Calculated properties

RPBE//rev-vdW-DF2 run on dissociation of adsorbed Hacac into adsorbed acac and H on Ru(10-15), Hacac: acetylacetone (enol), acac: acetylacetonate finished: forward barrier E_a,fwd, referenced to the adsorbed reactant = 0.73 eV, E_TS − E(gas-phase reactant) = -0.09 eV